Simulation summary

[r2SCAN with the gap of HSE06, with independent particles] sodium orthotitanate [P-1]: film's extinction coefficient k at 532 nm = 0.00, film's refractive index n at 532 nm = 1.71
[r2SCAN+U] Na5Fe3Sb2O10 [P1]: formation energy = -1.72 eV per atom
[r2SCAN+U] BiMnInO5 (001) [Pbam]: ionization potential = 5.23 eV
[r²SCAN] Zr2Al3 (151) [Fdd2]: surface energy = 1.82 J/m²
[r2SCAN+rVV10] BaLuAgSe3 [Cmcm]: formation energy = -1.75 eV per atom
[r²SCAN] Zr2N2Po [P63/mmc]: bulk modulus = 127 GPa
[r²SCAN] V10Ge3Si3 [Fmm2]: density = 6.35 g/cm³, energy above competing phases = 0 meV/atom, cohesive energy = 5.06 eV/atom, states at Fermi level = 0.48 per eV per atom
[r²SCAN] Bi6SeO12 [R-3]: theoretical band gap = 2.29 eV
[r²SCAN] TiNb4Mo3 [Pmmm]: shear modulus = 60 GPa, Young's modulus = 163 GPa
[r2SCAN+U] Fe12O13 [P-1]: net magnetic moment = 0.00 μB per atom
[r²SCAN] Cu4ZrTe4 [P-43m]: density = 6.34 g/cm³, energy above competing phases = 56 meV/atom, cohesive energy = 3.74 eV/atom
[r2SCAN with the gap of HSE06, with independent particles] calcium scandate [Pnma]: film's extinction coefficient k at 193 nm = 0.21, film's refractive index n at 193 nm = 2.79
[r2SCAN+rVV10] Mg4TeSe3 [P-43m]: net magnetic moment = 0.00 μB per atom
[strained cells' stresses (r2SCAN)] wurtzite-derived cadmium germanium nitride: longitudinal modulus, as AMSET was given it = 263 GPa
[r2SCAN+U, quasi-harmonic to first order] CuZnW2O8 [P1]: mean linear thermal expansion at 300 K by r2SCAN+U = 8.0 10⁻⁶/K, mean linear thermal expansion from 300 to 1000 K by r2SCAN+U = 8.8 10⁻⁶/K, mean Grüneisen parameter at 300 K by r2SCAN+U = 0.87, thermal pressure coefficient at 300 K by r2SCAN+U = 2.42 MPa/K
[HSE] BaAu2GeS4 [I222]: theoretical band gap = 1.55 eV
[r2SCAN's harmonic phonons, and in part a learned potential's expansion of a structure that it relaxed and DFT didn't] BeAl2SiN4 [I-42m]: zero-point shift of the gap, with r2SCAN's phonons = -394 meV, shift of the gap at 300 K from the static crystal's, with r2SCAN's phonons = -431 meV, change of the gap with temperature near 300 K, with r2SCAN's phonons = -0.290 meV/K
[r²SCAN] Ti3Co3Ga [Cmcm]: formation energy = -0.28 eV per atom
[r²SCAN] IrIn5 [Pmma]: density = 9.29 g/cm³, energy above competing phases = 16 meV/atom, cohesive energy = 3.36 eV/atom, states at Fermi level = 0.33 per eV per atom
[r2SCAN+U] ScCr2SbO8 [Cm]: density = 4.78 g/cm³, energy above competing phases = 247 meV/atom
[r2SCAN+rVV10] CaMgSn2As4 [I-4]: lattice thermal conductivity along a at 300 K by the Boltzmann equation in r2SCAN = 1.86 W/(m K), lattice thermal conductivity along b at 300 K by the Boltzmann equation in r2SCAN = 1.86 W/(m K), lattice thermal conductivity along c at 300 K by the Boltzmann equation in r2SCAN = 1.42 W/(m K), free path beyond which half of the heat is carried at 300 K by the Boltzmann equation in r2SCAN = 7.8 nm, mean lattice thermal conductivity with one isotope of each element at 300 K by the Boltzmann equation in r2SCAN = 1.72 W/(m K), share of the heat-carrying phonons' scattering that is by four-phonon collisions at 300 K by the Boltzmann equation in r2SCAN = 12.4 %
[r2SCAN+rVV10] Rb2Te2 (21-30) [P-62m] (remark: may be polar): surface energy = 0.28 J/m²
[PBEsol, with independent particles] TaSiAs [P4/nmm], gap: HSE06, wavelength: 365, period: 100, width: 30, height: 150: film's refractive index n at 365 nm = 3.70, film's extinction coefficient k at 365 nm = 3.17
[r²SCAN] Pu6In2C [Fm-3m]: bulk modulus = 60 GPa